DFT results

BiLa6S4 (Cmcm) by r²SCAN+rVV10 => states at Fermi level with spin-orbit coupling 0.67 per eV per atom
C12H21NO (P-1) by r²SCAN+rVV10 => volume 7.9 Å³/atom